| compound | symmetry | system | functional | result |
|---|---|---|---|---|
| Ge3Si | #156 | +0.75% biaxial strain in the (0001) plane | DFT (LDA) | lowest optical-branch frequency at the BZ center (negative for an imaginary mode) 53.26 cm-1 |
| Sn5C3Ge2 | #156 | - | PET-MAD-S 1.6 (machine-learned potential) | lowest optical-branch frequency at the BZ center (negative for an imaginary mode) 28.16 cm-1 |
| Cd2ZnS2Se | #119 | -1% biaxial strain in the (001) plane | PET-OMat-S (machine-learned potential) | lowest optical-branch frequency at the BZ center (negative for an imaginary mode) 42.96 cm-1 |
| Rh2O3 (dirhodium trioxide) | #167 | -0.8% biaxial strain in the (0001) plane | DFT (PBE) | lowest optical-branch frequency at the BZ center (negative for an imaginary mode) 187.3 cm-1 |
| YGaAlN3 | #107 | - | SevenNet-0+D3(BJ) (machine-learned potential) | lowest optical-branch frequency at the BZ center (negative for an imaginary mode) -195.6 cm-1 |
| AlInAsSb | #25 | on the lattice of AlInPSb | MACE-MPA-0 (machine-learned potential) | lowest optical-branch frequency at the BZ center (negative for an imaginary mode) 49.42 cm-1 |
| TaSbSe5 | #107 | - | MACE-MPA-0 (machine-learned potential) | lowest optical-branch frequency at the BZ center (negative for an imaginary mode) -40.42 cm-1 |
| Sr2ZrTiO6 | #87 | - | DFT (PBEsol) | lowest optical-branch frequency at the BZ center (negative for an imaginary mode) -31.77 cm-1; ⟨ε∞⟩ 5.385; long-wavelength index of refraction (isotropic average) 2.321; birefringence (ne − no) 0.019 |
| NbWMo2S8 | #25 | - | rev-vdW-DF2 | lowest optical-branch frequency at the BZ center (negative for an imaginary mode) 31.32 cm-1 |
| BiSbTe2 | #156 | -3.6% biaxial strain in the (0001) plane | MACE-MPA-0+D3(BJ) (machine-learned potential) | lowest optical-branch frequency at the BZ center (negative for an imaginary mode) 19.93 cm-1 |
| Bi2O2Te | I4/mmm | on the lattice of Bi2O2Se | DFT (PBE) | lowest optical-branch frequency at the BZ center (negative for an imaginary mode) 77.52 cm-1 |
| PtInTl | F-43m | on the lattice of PtInAl | PET-OMAD-S (machine-learned potential) | lowest optical-branch frequency at the BZ center (negative for an imaginary mode) 148.5 cm-1 |